First-principles data

HfO$_2$:Fe (Pca2₁, 18.8% cation-site substitution, 4.69% of O sites vacant for charge balance), stress-free, one quasi-random Hf26Fe6O61 cell, uniform polarization reversal with oxygen crossing the cation planes, through Pbcm by DFT (PBEsol) (remark: not checked against measurements; an electronic state is unsure) -> ΔE$_{sw}$ (switching barrier) 159.1 meV per formula unit, end-point energy difference of the switching path (final minus initial) at fixed dopant arrangement 11.3 meV per formula unit, spontaneous polarization P$_s$ (half the switched charge along c) 74.5 μC/cm2
wurtzite-type Al$_{0.67}$Sc$_{0.33}$N doped with magnesium on 2.08% of the cation sites and oxygen on 2.08% of the anion sites, stress-free, one quasi-random Al31Sc16MgN47O cell, lowest unconstrained path found for polarization reversal in 48 formula units by DFT (r2SCAN) (remark: not checked against measurements) -> ΔE$_{sw}$ (switching barrier) 63.8 meV per formula unit
polar orthorhombic (Pca21) HfO2 with Zr on 50% of the cation sites, with the dopants filling adjacent cation planes in turn, normal to the polar phase's a axis, stress-free, Hf16Zr16O64 cell, uniform polarization reversal with oxygen crossing the cation planes, through Pbcm by DFT (r2SCAN) (remark: not checked against measurements) -> ΔE$_{sw}$ (switching barrier) 161.7 meV per formula unit, end-point energy difference of the switching path (final minus initial) at fixed dopant arrangement 0.0 meV per formula unit, spontaneous polarization P$_s$ (half the switched charge along c) 68.3 μC/cm2
HfO$_2$:Sr (Pca2₁, 3.12% cation-site substitution, 1.56% of O sites vacant for charge balance), (111) film at -1% biaxial strain, one quasi-random Hf31SrO63 cell, uniform polarization reversal with the polar and spacer layers swapping roles by DFT (PBEsol) (remark: not checked against measurements) -> ΔE$_{sw}$ (switching barrier) 70.9 meV per formula unit, end-point energy difference of the switching path (final minus initial) at fixed dopant arrangement 26.7 meV per formula unit, spontaneous polarization P$_s$ (half the switched charge along c) 51.4 μC/cm2
wz-GaN with a cation-site La concentration of 33.3%, (0001) film at +1% biaxial strain, one quasi-random Ga32La16N48 cell, uniform polarization reversal through the layered hexagonal structure by DFT-LDA (remark: not checked against measurements) -> ΔE$_{sw}$ (switching barrier) 305.4 meV per formula unit, end-point energy difference of the switching path (final minus initial) at fixed dopant arrangement 3.5 meV per formula unit, spontaneous polarization P$_s$ (half the switched charge along c) 108.5 μC/cm2
orthorhombic Pca2_1 Hf$_{0.5}$Zr$_{0.5}$O$_2$ with Ga and Sc on 6.25% and 6.25% of the cation sites and compensating V_O on 3.12% of the O sites, stress-free, one quasi-random Hf14Zr14Ga2Sc2O62 cell, lowest unconstrained path found for polarization reversal in 32 formula units by r²SCAN+rVV10 (remark: not checked against measurements; a more distorted form of the stress-free polar phase is lower) -> ΔE$_{sw}$ (switching barrier) 30.8 meV per formula unit
HfO$_2$:Gd (Pca2₁, 12.5% cation-site substitution, 3.12% of O sites vacant for charge balance), stress-free, one quasi-random Hf28Gd4O62 cell, uniform polarization reversal through the tetragonal structure by DFT (r2SCAN) (remark: not checked against measurements) -> ΔE$_{sw}$ (switching barrier) 45.3 meV per formula unit, end-point energy difference of the switching path (final minus initial) at fixed dopant arrangement 40.1 meV per formula unit, spontaneous polarization P$_s$ (half the switched charge along c) 36.0 μC/cm2
ZrO$_2$:Y (Pca2₁, 6.25% cation-site substitution, 1.56% of O sites vacant for charge balance), stress-free, one quasi-random Zr30Y2O63 cell, lowest unconstrained path found for polarization reversal in 32 formula units by DFT (r2SCAN) (remark: not checked against measurements) -> ΔE$_{sw}$ (switching barrier) 27.8 meV per formula unit
ZrO$_2$:Ba (Pca2₁, 3.12% cation-site substitution, 1.56% of O sites vacant for charge balance), (001) film at -3% biaxial strain, one quasi-random Zr31BaO63 cell, uniform polarization reversal with the polar and spacer layers swapping roles by HSE06 on r²SCAN+rVV10 geometries (remark: not checked against measurements) -> ΔE$_{sw}$ (switching barrier) 63.8 meV per formula unit
polar orthorhombic (Pca21) Hf0.5Zr0.5O2 with La on 6.25% of the cation sites, Ge on 3.12% of the cation sites and compensating vacancies on 1.56% of the O sites, stress-free, one quasi-random Zr15Hf14La2GeO63 cell, uniform polarization reversal with the polar and spacer layers swapping roles by DFT-LDA (remark: not checked against measurements; includes an atom's hop to another site) -> ΔE$_{sw}$ (switching barrier) 27.6 meV per formula unit, end-point energy difference of the switching path (final minus initial) at fixed dopant arrangement -7.3 meV per formula unit, spontaneous polarization P$_s$ (half the switched charge along c) 50.2 μC/cm2
polar orthorhombic (Pca21) ZrO2 with Mn on 6.25% of the cation sites and compensating vacancies on 3.12% of the O sites, stress-free, one quasi-random Zr30Mn2O62 cell, uniform polarization reversal through the tetragonal structure by r²SCAN+rVV10 (remark: not checked against measurements; probably an upper bound) -> ΔE$_{sw}$ (switching barrier) 27.9 meV per formula unit
wurtzite-structure GaN containing 12.5 at.% calcium and 12.5 at.% zirconium relative to total cations, stress-free, one quasi-random Ga36Ca6Zr6N48 cell, lowest unconstrained path found for polarization reversal in 48 formula units by r²SCAN+rVV10 (remark: not checked against measurements) -> ΔE$_{sw}$ (switching barrier) 75.5 meV per formula unit
ZrO$_2$:Cd (Pca2₁, 6.25% cation-site substitution, 3.12% of O sites vacant for charge balance), stress-free, one quasi-random Zr30Cd2O62 cell, lowest unconstrained path found for polarization reversal in 32 formula units by DFT (PBEsol) (remark: not checked against measurements) -> ΔE$_{sw}$ (switching barrier) 29.0 meV per formula unit
polar orthorhombic (Pca2_1) ZrO$_2$, Al on 6.25% of cation sites, compensating O vacancies on 1.56% of O sites, uncompensated O vacancies on 1.56% of O sites, stress-free, one quasi-random Zr30Al2O62 cell, uniform polarization reversal with oxygen crossing the cation planes, through Pbcm by DFT (PBEsol) (remark: not checked against measurements) -> ΔE$_{sw}$ (switching barrier) 127.3 meV per formula unit, end-point energy difference of the switching path (final minus initial) at fixed dopant arrangement 32.2 meV per formula unit, spontaneous polarization P$_s$ (half the switched charge along c) 70.3 μC/cm2
wz-AlN with a cation-site Lu concentration of 8.33%, (0001) film at +3% biaxial strain, one quasi-random Al44Lu4N48 cell, uniform polarization reversal through the layered hexagonal structure by DFT-LDA (remark: not checked against measurements) -> ΔE$_{sw}$ (switching barrier) 160.9 meV per formula unit, end-point energy difference of the switching path (final minus initial) at fixed dopant arrangement 0.2 meV per formula unit, spontaneous polarization P$_s$ (half the switched charge along c) 112.4 μC/cm2
Ge-substituted Pca2₁ Hf$_{0.5}$Zr$_{0.5}$O$_2$, 6.25% of cation sites, (111) film at +2% biaxial strain, one quasi-random Hf15Zr15Ge2O64 cell, lowest unconstrained path found for polarization reversal in 32 formula units by DFT (PBEsol) (remark: not checked against measurements) -> ΔE$_{sw}$ (switching barrier) 18.9 meV per formula unit
wz-Al$_{0.75}$Sc$_{0.25}$N with a cation-site Ga concentration of 16.7%, stress-free, one quasi-random Al28Sc12Ga8N48 cell, lowest unconstrained path found for polarization reversal in 48 formula units by DFT (PBEsol) (remark: not checked against measurements) -> ΔE$_{sw}$ (switching barrier) 76.8 meV per formula unit
orthorhombic Pca2_1 ZrO$_2$ with Gd and Si on 6.25% and 3.12% of the cation sites and compensating V_O on 1.56% of the O sites, stress-free, one quasi-random Zr29Gd2SiO63 cell, uniform polarization reversal with oxygen crossing the cation planes, through Pbcm by r²SCAN+rVV10 (remark: not checked against measurements) -> ΔE$_{sw}$ (switching barrier) 122.1 meV per formula unit, end-point energy difference of the switching path (final minus initial) at fixed dopant arrangement 11.8 meV per formula unit, spontaneous polarization P$_s$ (half the switched charge along c) 71.8 μC/cm2
Hf$_{0.5}$Zr$_{0.5}$O$_2$:La (Pca2₁, 6.25% cation-site substitution, 1.56% of O sites vacant for charge balance), (111) film at -1% biaxial strain, one quasi-random Hf15Zr15La2O63 cell, uniform polarization reversal with the polar and spacer layers swapping roles by DFT (r2SCAN) (remark: not checked against measurements) -> ΔE$_{sw}$ (switching barrier) 53.4 meV per formula unit, end-point energy difference of the switching path (final minus initial) at fixed dopant arrangement 30.5 meV per formula unit, spontaneous polarization P$_s$ (half the switched charge along c) 46.8 μC/cm2
wz-AlN with a cation-site Sc concentration of 33.3%, stress-free, one quasi-random Al32Sc16N48 cell, uniform polarization reversal through the layered hexagonal structure by r²SCAN+rVV10 (remark: not checked against measurements) -> ΔE$_{sw}$ (switching barrier) 81.8 meV per formula unit, end-point energy difference of the switching path (final minus initial) at fixed dopant arrangement 1.3 meV per formula unit
Hf$_{0.5}$Zr$_{0.5}$O$_2$:Al (Pca2₁, 6.25% cation-site substitution, 1.56% of O sites vacant for charge balance), (111) film at -1% biaxial strain, one quasi-random Hf15Zr15Al2O63 cell, lowest unconstrained path found for polarization reversal in 32 formula units by HSE06 on r²SCAN+rVV10 geometries (remark: not checked against measurements) -> ΔE$_{sw}$ (switching barrier) 15.6 meV per formula unit
Hf$_{0.5}$Zr$_{0.5}$O$_2$:Dy (Pca2₁, 6.25% cation-site substitution, 1.56% of O sites vacant for charge balance), stress-free, one quasi-random Hf15Zr15Dy2O63 cell, uniform polarization reversal with the polar and spacer layers swapping roles by DFT-LDA (remark: not checked against measurements) -> ΔE$_{sw}$ (switching barrier) 42.5 meV per formula unit, end-point energy difference of the switching path (final minus initial) at fixed dopant arrangement 18.3 meV per formula unit, spontaneous polarization P$_s$ (half the switched charge along c) 51.1 μC/cm2
wurtzite-structure GaN containing 16.7 at.% magnesium and 16.7 at.% zirconium relative to total cations, stress-free, one quasi-random Ga32Mg8Zr8N48 cell, lowest unconstrained path found for polarization reversal in 48 formula units by DFT (PBEsol) (remark: not checked against measurements) -> ΔE$_{sw}$ (switching barrier) 84.2 meV per formula unit
wurtzite AlN with La on 8.33% of the cation sites, (0001) film at +2% biaxial strain, one quasi-random Al44La4N48 cell, lowest unconstrained path found for polarization reversal in 48 formula units by DFT (r2SCAN) (remark: not checked against measurements) -> ΔE$_{sw}$ (switching barrier) 55.1 meV per formula unit
wurtzite-structure GaN containing 25 at.% magnesium and 25 at.% zirconium relative to total cations, stress-free, one quasi-random Ga24Mg12Zr12N48 cell, lowest unconstrained path found for polarization reversal in 48 formula units by HSE06 on r²SCAN+rVV10 geometries (remark: not checked against measurements) -> ΔE$_{sw}$ (switching barrier) 67.2 meV per formula unit
Hf$_{0.5}$Zr$_{0.5}$O$_2$:Y (Pca2₁, 6.25% cation-site substitution, 1.56% of O sites vacant for charge balance), (001) film at -3% biaxial strain, one quasi-random Hf15Zr15Y2O63 cell, lowest unconstrained path found for polarization reversal in 32 formula units by HSE06 on r²SCAN+rVV10 geometries (remark: not checked against measurements; the path passes a structure below both polar states) -> ΔE$_{sw}$ (switching barrier) 26.1 meV per formula unit
ZrO$_2$:Fe (Pca2₁, 18.8% cation-site substitution, 4.69% of O sites vacant for charge balance), stress-free, one quasi-random Zr26Fe6O61 cell, uniform polarization reversal through the tetragonal structure by DFT (PBEsol) (remark: not checked against measurements; includes an atom's hop to another site; probably an upper bound; an electronic state is unsure) -> ΔE$_{sw}$ (switching barrier) 15.4 meV per formula unit
Te-substituted Pca2₁ Hf$_{0.5}$Zr$_{0.5}$O$_2$, 6.25% of cation sites, stress-free, one quasi-random Hf15Zr15Te2O64 cell, uniform polarization reversal through the tetragonal structure by DFT (PBEsol) (remark: not checked against measurements) -> ΔE$_{sw}$ (switching barrier) 71.8 meV per formula unit, end-point energy difference of the switching path (final minus initial) at fixed dopant arrangement 2.5 meV per formula unit, spontaneous polarization P$_s$ (half the switched charge along c) 50.6 μC/cm2
polar orthorhombic (Pca21) Hf0.5Zr0.5O2 with Ni on 6.25% of the cation sites and compensating vacancies on 3.12% of the O sites, stress-free, one quasi-random Hf15Zr15Ni2O62 cell, uniform polarization reversal with oxygen crossing the cation planes, through Pbcm by DFT-LDA (remark: not checked against measurements) -> ΔE$_{sw}$ (switching barrier) 163.0 meV per formula unit, end-point energy difference of the switching path (final minus initial) at fixed dopant arrangement 25.7 meV per formula unit
wurtzite GaN with Sc on 50% of the cation sites, (0001) film at 0% biaxial strain, one quasi-random Ga24Sc24N48 cell, uniform polarization reversal through the layered hexagonal structure by DFT-LDA (remark: not checked against measurements) -> ΔE$_{sw}$ (switching barrier) 146.3 meV per formula unit, end-point energy difference of the switching path (final minus initial) at fixed dopant arrangement 1.8 meV per formula unit
Hf$_{0.5}$Zr$_{0.5}$O$_2$:Co (Pca2₁, 6.25% cation-site substitution, 3.12% of O sites vacant for charge balance), stress-free, one quasi-random Hf15Zr15Co2O62 cell, uniform polarization reversal with oxygen crossing the cation planes, through Pbcm by DFT (r2SCAN) (remark: not checked against measurements) -> ΔE$_{sw}$ (switching barrier) 166.1 meV per formula unit, end-point energy difference of the switching path (final minus initial) at fixed dopant arrangement 20.2 meV per formula unit, spontaneous polarization P$_s$ (half the switched charge along c) 70.1 μC/cm2
HfO$_2$:Fe (Pca2₁, 12.5% cation-site substitution, 3.12% of O sites vacant for charge balance), stress-free, one quasi-random Hf28Fe4O62 cell, uniform polarization reversal through the tetragonal structure by DFT (PBEsol) (remark: not checked against measurements) -> ΔE$_{sw}$ (switching barrier) 81.3 meV per formula unit, end-point energy difference of the switching path (final minus initial) at fixed dopant arrangement 63.2 meV per formula unit, spontaneous polarization P$_s$ (half the switched charge along c) 43.8 μC/cm2